First-principles data

Task: estimate the PBEsol+D3 result for Pb2HgI6 (space group P3m1).
Answer: mean atomic volume 36.2 Å3/atom

Q: What does GLLB-SC give for SiO2 (space group P6222) (+1% biaxial strain in the (0001) plane) (remark: doubtful)?
A: The directional harmonic mean hole mass ⟨1/mh*⟩⁻¹ is 3.101 m₀.

Task: estimate the GGA-PBE result for ordered Ga0.5Al0.5Sb (space group P-4m2) (on the lattice of GaAlBi2).
Answer: bulk modulus K 28 GPa

Task: estimate the SevenNet-0 (machine-learned potential) result for CdFeSe2 (space group Cm) (remark: doubtful).
Answer: mean atomic volume 26.2 Å3/atom